First-principles data

formula & space group & case & functional & remark & result \\
\hline
pristine p(2×2)-reconstructed Ge(100) with buckled dimers & - & C atom (in C8H13Pt; bonded to 3 C and Pt) of reacted Pt(MeCp)Me3 (split into C8H13Pt (on Ge) and CH3 (on Ge)), surface concentration Γ = 0.78 nm⁻² & PBEsol ΔSCF on r²SCAN+rVV10 geometries & not checked against measurements; other products may be lower & core-level C 1s binding-energy shift (relative to C bonded to 3 C and Pt in gaseous Pt(MeCp)Me3) -0.80 eV \\
SiC & P63mc & interstitial Li at the Si core of the Frank partial of vacancy type, 4H polytype, Burgers vector 1/4[0001], line along ⟨11-20⟩, fault plane (0001), lowest core structure found, one defect per 12.3 Å of line & r²SCAN & - & nearest-neighbor distance of Li in bulk, q = +1 1.89 angstrom; q_Löwdin(Li), bulk, defect charge +1 0.79 e \\
Cu & Fm-3m, No. 225 & Mg solute atom at the (100) surface, Mg line density of one atom per 7.6 Å of ledge, unreconstructed vicinal (9 -1 1) face with ledges along [011] and terraces 11.4 Å across & GGA-PBEsol & the same calculation in r2SCAN+rVV10 missed its lab check; the binding is too near zero to tell its sign & energy gain on moving from the preferred terrace site to the preferred step site (positive if more stable at the step) -0.02 eV; ΔE$_{step}$ per unit step length (Mg, terrace → step) 3 meV/Å; log₁₀(θ$_{step}$/θ$_{terrace}$) for the most favorable step and terrace sites in the dilute Boltzmann limit at 25 °C -0.3; log₁₀(θ$_{step}$/θ$_{terrace}$) for the most favorable step and terrace sites in the dilute Boltzmann limit at 200 °C -0.2; log₁₀(θ$_{step}$/θ$_{terrace}$) for the most favorable step and terrace sites in the dilute Boltzmann limit at 400 °C -0.1 \\
clean diamond(100)-(2×1) surface with symmetric dimers & - & C atom (bonded to H, N and C) of intact adsorbed pyridine, surface concentration Γ = 0.99 nm⁻² & HSE06 ΔSCF on r²SCAN+rVV10 geometries & not checked against measurements & C 1s CLBE shift referenced to the C bonded to H, N and C in the free pyridine molecule -0.27 eV \\
InP & F-43m, No. 216 & Te_P at the P core of the 90° Shockley partial dislocation, Burgers vector 1/6⟨112⟩, line along ⟨110⟩, glide plane (111), core structure: glide set, with the double-period reconstruction, one defect per 16.7 Å of line & r²SCAN & this method missed its lab check in Si; includes the potential of a charged line, which depends on the cell & E$_{b}$ to the dislocation (E$_{b}$ > 0 attractive), E$_{F}$ − E$_{VBM}$ = 0.49 eV -0.01 eV; E$_{b}$ to the dislocation (E$_{b}$ > 0 attractive), E$_{F}$ − E$_{VBM}$ = 1.03 eV 0.75 eV \\
zircon-type HfSiO$_{4}$ & - & Ni$_\text{Hf}$ center, charge -2, spin 1, about C2v symmetry, nucleus: Si with 4 O at 1.61 to 1.64 Å, 3.71 Å from the atom with the most spin, mean of 2 alike & PBEsol on HSE06 geometries & the isotropic part lacks core polarization & ²⁹Si isotropic hf coupling (A$_{xx}$ + A$_{yy}$ + A$_{zz}$)/3 -2.60 MHz; silicon-29 dipolar hyperfine coupling constant (A∥ − A$_{iso}$)/2 -0.54 MHz \\
amorphous SiO$_{2}$ surface carrying 4.1 × 10¹⁴ OH/cm² & - & band of the wag of CH2 bonded to C and N (mixed with the umbrella of CH3 bonded to C; twist of CH2 bonded to C and N; one mode per cell) at the reacting site after the step O-H* + (O)2Hf(NEtMe)2* → (O)3Hf(NEtMe)* + HNEtMe (earlier: Hf(NEtMe)4 binds at O-H and loses NEtMe as HNEtMe, then the grafted group loses NEtMe as HNEtMe to another O-H), 1.5 nm² per periodic cell & GGA-PBEsol & such values missed their lab check in r2SCAN+rVV10; one small patch, and a learned potential made the glass; the product may have lower forms & harm. freq. 1318 1/cm \\
ZrHfO$_{4}$ & Pc, No. 7 & Sc$_\text{Hf}$-Vac$_\text{O}$ associate, atomically ordered alloy, global-minimum geometry for each charge state q & DD-r²SCAN & not checked against measurements & lowest eigenvalue of the elastic dipole tensor in charge state -1, with the Fermi level at the VBM (positive for lattice expansion) -3.8 eV; intermediate principal value of the force dipole tensor (elastic dipole, positive for dilation of the crystal) in the -1 charge state, E$_{F}$ at the valence band top -2.9 eV; largest elastic dipole eigenvalue at charge -1, Fermi energy at the valence-band maximum (positive if the lattice expands) 2.4 eV \\
reaction IrCp(CO)2* → IrCp(CO)* + CO* on Ir(111) precovered with 1.2 (Cp) per nm² & - & slab cell with a surface area of 1.61 nm² & rev-vdW-DF2 & this method missed its lab check on clean surfaces' barriers; an adsorbate's ring lies on the surface, and has nearly left its metal & transition-state energy relative to the adsorbed reactant 0.40 eV \\
rearranged form of bare monoclinic HfO2(001), then modified (added HCl: 0.9 per nm²) & - & recoil ejection of Hf from the surface, kick along the outward normal to the Hf atom, which has 5 Hf-O and 1 Hf-Cl bonds to the surface and lies 1.97 Å below the highest atom, 1.06 nm² cell at 0 K, one trajectory after a recoil of 17.58 eV, the departing fragment being the kicked atoms with any ligands that hung on them, less any that have broken away & r²SCAN molecular dynamics & may be off, as the trajectory didn't conserve energy well & height gained by the departing fragment at t = 112.3 fs 3.51 angstrom; height gained by the departing fragment at t = 145.3 fs 4.01 angstrom; height gained by the departing fragment at t = 182.8 fs 4.50 angstrom; height gained by the departing fragment at t = 224.8 fs 5.01 angstrom \\
hydrogenated amorphous silicon carbide (SiC:H) with 42% H (modelled as Si40C44H60) & - & reaction Si-Si + CH3OH → Si-OCH3 + H-Si of one molecule with one Si-Si bond, at one 2.47 Å bond picked as typical, with the attacked Si bonded to 3 C and 1 Si, and the leaving Si to 3 C and 1 Si at angles of 94°, 119° and 126° to the bond & transition-state theory on r²SCAN+rVV10 & not checked against measurements; the glass is a bond-switching model; no tunnelling or back reaction & decadic logarithm of the kinetic prefactor in s⁻¹ with the zero-point vibrational term at 900 °C 13.5 \\
Ru(CO)4 adsorbed on Al/Ru-terminated RuAl(110) & - & - & RPBE//rev-vdW-DF2 & the same calculation in rev-vdW-DF2 missed its lab check; a bond is so stretched that an adsorbate may be little more than its pieces; a ligand is bound by another atom than usual & adsorption energy E$_{ads}$ (negative = bound) -3.10 eV; ΔE$_{f}$ [Ru(s), CH$_{4}$(g), H$_{2}$O(g), H$_{2}$(g) reference] 5.75 eV \\
wurtzite ZnO & P63mc & Cu on Zn's site next to a vacancy of O, net spin 1 μB at charge 0 and 0 μB at charge -1 & r²SCAN & one charge is never the lowest (negative U); from an extrapolated curve; such barriers missed their lab check, and real ones can be far lower & classical barrier for hole capture at charge state -1 (configuration-coordinate diagram) 0.03 eV \\
orthorhombic (Pca2_1) HfO$_{2}$(001) ferroelectric capacitor with W(110) electrodes at zero bias & - & 8 cation planes thick, bcc W strained to fit the film, abrupt single-domain model, polarization counted from cubic fluorite, polarized from bottom to top, with one O moved from the film's outermost layer into the electrode at the bottom interface, one per 79 Å², neutral cell, planes counted from the interface that the polarization points away from & r²SCAN+rVV10 & not checked against measurements & average cation Bader charge in cation layer 7 2.65 e; average cation Bader charge in cation layer 8 2.28 e \\
freestanding (100) film of cubic-phase CeO$_{2}$ (fluorite, space group Fm-3m) with a thickness of 6 cation layers & - & clean film held at -2% biaxial lattice strain & one-shot HSE06 on r²SCAN+rVV10 orbitals and geometries & not checked against measurements; the k-mesh can miss a band edge & ionisation potential averaged over the two faces 7.93 eV \\
CH3 adsorbed on Al/Ir-terminated IrAl(110) precovered with 3.9 Al per nm² & - & 1.02 nm² cell & r²SCAN+rVV10//rev-vdW-DF2 & the same calculation in rev-vdW-DF2 missed its lab check on clean surfaces & adsorption energy E$_{ads}$ (negative = bound) -2.97 eV; ΔΔE_ads vs. clean surface (positive = weaker binding) -1.04 eV \\
Al$_{3}$Pt$_{2}$ & P-3m1, No. 164 & O$_\text{i}$ center, displacing one Pt atom from its lattice site & r²SCAN & not checked against measurements; a lower pair with a displaced host atom isn't counted & relative formation energy of O (most stable site = 0) under extreme Pt-rich conditions, at which a native defect forms at no energy cost 0.00 eV; relative formation energy of O (most stable site = 0) under extreme Al-rich conditions, at which a native defect forms at no energy cost 1.98 eV; relative formation energy of O (most stable site = 0) at chemical potentials midway between the two limits 0.68 eV \\
IrSi & Pnma & (010) surface, MnP-type structure, axes b < a < c, 16.3 Å slab, relaxed in the 1×1 cell, cut between atomic planes 1.63 Å apart, with Ir and Si outermost on both sides, for the Ir atom 0.10 Å below the outermost atom & r²SCAN & r2SCAN probably overstates the clean faces' magnetism & vertical shift from the bulk lattice site (positive towards the vacuum) -0.19 angstrom; lateral displacement relative to the bulk-terminated position 0.10 angstrom; Bader charge -1.31 e; shortest iridium-silicon distance 2.31 angstrom \\
the aqueous cleavage of the Si-O bond of Si(OSiH3)(OH)F-OSiH3 (a cluster model of SiO2) by F⁻ with NH4⁺ & - & 3 further explicit waters, etchant at 1 mol/L, its parts already together, associative path & ωB97M-V/C-PCM//B3LYP-D4 & this method missed its lab check; the change with temperature is unreliable & log10 of the reaction rate per bond in 1/s from the Eyring equation at 80 °C with the preassociated etchant complex at 1 M 2.5 \\
amorphous In-Ga oxide (In:Ga = 1:1) & - & In atom (bonded to 5 O; to 6 O without the defect; 2.69 Å from the defect) at an O vacancy holding one H (charge +1; as H on metal; the missing O was bonded to 3 In and 1 Ga; nearest metals Ga at 1.9 Å, In at 2.3 Å, In at 2.6 Å, In at 2.7 Å and Ga at 3.6 Å) & LAK on r²SCAN geometries & such values missed their lab check, which had only other elements; a learned potential made the glass & C_Q(¹¹⁵In) -437 MHz \\
SiCl2 adsorbed on Si-terminated Mo3Si(110) precovered with 11.8 O per nm² & - & 1.35 nm² cell & RPBE//rev-vdW-DF2 & the same calculation in rev-vdW-DF2 missed its lab check on clean surfaces; the surface itself rearranges; the layer rearranges into a higher form than its reference, and a lower one may exist; the layer has a lower arrangement that the search missed & adsorption energy E$_{ads}$ (negative = bound) -1.03 eV; ΔΔE_ads vs. clean surface (positive = weaker binding) 0.63 eV \\
wurtzite AlN & P63mc & Ti on Al's site next to Zr on Al's site, charge 0, spin 1, about Cs symmetry, nucleus: Al with 4 N at 1.88 to 1.92 Å, 3.0 Å from the atom with the most spin & HSE & the ground state is unsure; the isotropic part lacks core polarization & isotropic hyperfine parameter a for ²⁷Al 8.99 MHz; b(²⁷Al) = (A$_{∥}$ − A$_{iso}$)/2 0.52 MHz \\
B-doped silica glass with B/Si = 4/15 (simulated as Si$_{30}$B$_{8}$O$_{72}$) & - & one triplet O2 molecule, guest in the most stable position of one cell, its centre 3.15 Å from the nearest atom of the empty glass, nearest guest–host pair O–O at 3.18 Å & r²SCAN+rVV10 & not checked against measurements; the glass is a bond-switching model; the search can miss sites where the gas takes an electron or reacts & E$_{sol}$ (vs. free gas, < 0 if bound) -0.30 eV; zero-point energy correction to the solution energy 0.01 eV \\
amorphous ternary oxide containing indium and zinc in a mole ratio of 1 to 5 & - & O atom (bonded to 1 In and 3 Zn at 1.94 to 2.24 Å) (the lower in coupling of 2 such), melt-quench model no. 5, without defects & LAK on r²SCAN geometries & such values missed their lab check; a learned potential made the glass & ¹⁷O quadrupole coupling C_Q (eQV_zz/h) -1.78 MHz \\
non-crystalline In–Ga–Zn oxide with [In]:[Ga]:[Zn] = 1:2:1 & - & O atom (bonded to 1 In, 2 Ga and 1 Zn; 3.00 Å from the defect) at an O vacancy holding one H (charge -1; as H on metal; the missing O was bonded to 2 Ga and 1 Zn; nearest metals Ga at 1.4 Å, Ga at 2.1 Å, Zn at 2.6 Å, Ga at 2.9 Å and Ga at 3.1 Å) & r²SCAN & not checked against measurements; a learned potential made the glass; it may ionize in a larger cell; metals trap two of the electrons, and in HSE06 such forms are almost never as stable as charge +1; without the cell's charged background, about 0.2 eV higher per unit of positive charge; with the core hole its sign may differ & ΔE$_{B}$(O 1s, initial state) with respect to the pristine-film O average 0.06 eV; initial-state oxygen 1s core-electron binding energy minus that of the same atom without the defect -0.16 eV \\
InP (F-43m) with Hg on 3.12% of the In sites (6.1×10²⁰ cm⁻³) & - & periodic array of neutral dopants, at the undoped r2SCAN+rVV10 lattice, no spin-orbit coupling & TASK on r²SCAN geometries & not checked against measurements & energy shift of the top of the valence band on doping, with the cores of the host atoms lined up 0.128 eV; remaining spectral weight at the top of the valence band 93 %; fraction of the valence band edge state on mercury 4.2 %; host-core-aligned shift of the conduction band minimum (CBM) with doping 0.032 eV; Bloch spectral weight of the CB edge 100 %; Hg share of the CB edge 1.3 % \\
amorphous ternary oxide containing indium and gallium in a mole ratio of 2 to 1 & - & O atom (bonded to 2 In and 1 Ga; to 3 In and 1 Ga without the defect; 3.52 Å from the defect) at interstitial H (charge -1; as a hydroxyl; nearest metals Ga at 2.3 Å, In at 2.4 Å, In at 2.5 Å, In at 2.7 Å and In at 2.8 Å) & LAK on r²SCAN geometries & such values missed their lab check; a learned potential made the glass; it may ionize in a larger cell; metals trap two of the electrons, and in HSE06 such forms are almost never as stable as charge +1 & ¹⁷O quadrupole coupling C_Q (eQV_zz/h) 4.63 MHz \\
near-interface oxygen vacancy in the a-Al$_{2}$O$_{3}$/ZnO(11-20) stack & - & interface 1, 2.1 Å into a-Al$_{2}$O$_{3}$, site CN = 3 (Al), ε$_{F}$ at VBM of ZnO, μ set by the O$_{2}$ molecule & HISS & one site in one model; a charge may be bound only by the small cell; not checked against measurements & E$_{form}$(q = +1) 2.88 eV \\
non-crystalline In–Ga–Zn oxide with [In]:[Ga]:[Zn] = 1:3:2 & - & O atom (bonded to 1 In, 1 Ga and 1 Zn; 2.62 Å from the defect) at an O vacancy (charge +2; the missing O was bonded to 1 In, 1 Ga and 2 Zn; nearest metals Ga at 1.9 Å, Zn at 2.3 Å, Zn at 2.3 Å, In at 2.8 Å and Zn at 3.4 Å) & r²SCAN & such values missed their lab check; a learned potential made the glass & ¹⁷O quadrupole coupling C_Q (eQV_zz/h) 5.26 MHz; electric-field-gradient (EFG) asymmetry η 0.75 \\
the reaction Rh(CH2CHCHCH2)(Cp)* → Rh(CH2CHCCH2)(Cp)* + H* on Rh(111) precovered with 1.9 (Cp) per nm² & - & 1.57 nm² cell & r²SCAN+rVV10//rev-vdW-DF2 & the same calculation in rev-vdW-DF2 missed its lab check on clean surfaces' barriers; DFT didn't follow the whole path; the slab's lower magnetic state isn't used & E$_{a}$,app (from the gas-phase reactant) -1.45 eV \\
ZrC & Fm-3m, No. 225 & Co diffusion by exchange with a vacancy, on the Zr sublattice, in a pair with one Zr vacancy & optB86b-vdW on r²SCAN geometries & not checked against measurements; a lower path may be missing; activation energies built on it missed their lab check & barrier to long-range 3D migration 4.26 eV; peak energy of the highest impurity–vacancy exchange step, measured from the most strongly bound impurity–vacancy pair 4.24 eV \\
non-crystalline In–Ga–Zn oxide with [In]:[Ga]:[Zn] = 1:4:1 & - & O atom (neighbours Ga at 1.78 Å (which has 3 O), Ga at 1.88 Å (5 O), Zn at 1.93 Å (5 O); 2.77 Å from the defect) at an O vacancy holding one H (charge -1; as H on metal; the missing O was bonded to 3 Ga; nearest metals Ga at 1.6 Å, Ga at 1.7 Å, Ga at 2.1 Å, Ga at 3.4 Å and Ga at 3.5 Å) & LAK ΔSCF on r²SCAN geometries & not checked against measurements; a learned potential made the glass; metals trap two of the electrons, and in HSE06 such forms are almost never as stable as charge +1; without the cell's charged background, about 0.2 eV higher per unit of positive charge & ΔBE(O 1s) relative to the O mean in the defect-free film -0.81 eV \\